CsAgBr2 (space group P4/nmm), (001)-oriented surface, 10.1 Å thick layer / LDA / calculated minimum direct energy gap: 2.143 eV